First-principles data

DFT (r2SCAN) run on ordered WSi0.5Ge0.5 (Pmmm), on the lattice of Ti2SiGe (remark: without LO-TO splitting) finished: highest optical phonon frequency at Γ = 290 cm⁻¹
DFT-PBEsol run on Ir2Rh2Cu (Cm), at 10 GPa (remark: without LO-TO splitting) finished: highest optical phonon frequency at Γ = 247 cm⁻¹
hybrid DFT (HSE06) run on Al2SiTe (I-42d), +2.25% shear strain between [001] and [100] (remark: without LO-TO splitting) finished: highest optical phonon frequency at Γ = 475 cm⁻¹
HISS run on KAsS2 (P-3m1) (remark: without LO-TO splitting) finished: highest optical phonon frequency at Γ = 298 cm⁻¹
DFT (LDA) run on CdRhPdZn (F-43m), on the lattice of MgRhPdZn (remark: without LO-TO splitting) finished: highest optical phonon frequency at Γ = 239 cm⁻¹
MACE-MPA-0 (machine-learned potential) run on Au5GaSb (P4/mmm) (remark: without LO-TO splitting) finished: highest optical phonon frequency at Γ = 169 cm⁻¹
DFT (r2SCAN) run on Na3LuI6 (R3) (remark: without LO-TO splitting) finished: highest optical phonon frequency at Γ = 151 cm⁻¹
Stillinger-Weber (force field) run on Cd3HgS2Se2 (R3m) (remark: without LO-TO splitting) finished: highest optical phonon frequency at Γ = 357 cm⁻¹